With r2SCAN, we obtain for the 119Sn Mössbauer spectrum of LaPdAuSn2 (I-4m2) a Sn isomer shift relative to CaSnO3 or SnO2 of 1.73 mm/s, a quadrupole splitting ΔEQ of Sn of -0.76 mm/s, a Sn-site Vzz of 8.67 ×10²¹ V/m² and a ηQ(Sn) of 0.62.
With r2SCAN, we obtain for monoclinic Sc3SiSe (P21/m) a Si-site Vzz of -1.30 ×10²¹ V/m², a ηQ(Si) of 0.63, a Se-site Vzz of 1.02 ×10²¹ V/m² and a ηQ(Se) of 0.94.
With r2SCAN, we obtain for Ni6CuZn (P-6m2) a magnitude of the Zn quadrupole coupling constant of 0.129 MHz and a highest pure quadrupole resonance frequency of zinc of 0.039 MHz.
With r²SCAN+rVV10, we obtain for triclinic C18H14ClN3O3 (P-1) an energy separation ΔE to the next valence band of 0.00 eV.
With r2SCAN, we obtain for cubic Sr3Ni4Sn4 (I-43m) a magnitude of the Ni quadrupole coupling constant of 0.438 MHz, a highest pure quadrupole resonance frequency of nickel of 0.219 MHz, a Sn-site Vzz of -14.6 ×10²¹ V/m² and a ηQ(Sn) of 0.00.
With r2SCAN, we obtain for tetragonal Mg4Zn3 (I4/mmm) a plasma energy ħω_p of 7.96 eV, a r.m.s. Fermi speed of 12.0 ×10⁵ m/s, a ρ0λ product of 9.77 ×10⁻¹⁶ Ω m², an ωp,min of 7.67 eV, a max. plasma freq. of 8.10 eV and a product of resistivity and electron mean free path along the most favourable axis of 9.54 ×10⁻¹⁶ Ω m².
Calculations on tetragonal La5Ag4In (P4/mmm) with r2SCAN yield an abs. cross section per particle volume (small sphere in water, 400–700 nm) of 24 μm²/μm³ and an abs. cross section per particle volume (small sphere in water, 700–1350 nm) of 6.6 μm²/μm³.
Calculations on monoclinic Y2Ag2US6 (C2/m) with r2SCAN yield a distance between the nearest silver and sulfur atoms of 2.46 Å, a distance between the nearest uranium and sulfur atoms of 2.71 Å and a distance between the nearest yttrium and sulfur atoms of 2.74 Å.